DFT (r2SCAN) predicts that a Zn atom (bonded to 4 O; 2.42 Å from the defect) at interstitial H (charge +1; as a hydroxyl; nearest metals Zn at 2.4 Å, Zn at 2.5 Å, Zn at 2.7 Å, Ga at 3.1 Å and Ga at 3.1 Å) in amorphous mixed oxide of indium, gallium and zinc in the atomic proportions 1:2:1 (remark: not checked against measurements; a learned potential made the glass; without the cell's charged background, about 0.2 eV higher per unit of positive charge; with the core hole its sign may differ) has a ΔE_B(Zn 1s, initial state) with respect to the pristine-film Zn average of 0.54 eV and an initial-state Zn 1s core-level binding energy shift relative to the same atom in the defect-free structure of 0.10 eV.
DFT (r2SCAN) predicts that a Zn atom (bonded to 4 O; 2.67 Å from the defect) at interstitial H (charge +1; as a hydroxyl; nearest metals In at 2.5 Å, Zn at 2.5 Å, Zn at 2.7 Å, Zn at 2.7 Å and In at 2.7 Å) in amorphous InGaZnO4 quenched at 270 K/ps (remark: not checked against measurements; a learned potential made the glass; without the cell's charged background, about 0.2 eV higher per unit of positive charge; with the core hole its sign may differ) has a ΔE_B(Zn 1s, initial state) with respect to the pristine-film Zn average of 0.09 eV and an initial-state Zn 1s core-level binding energy shift relative to the same atom in the defect-free structure of 0.03 eV.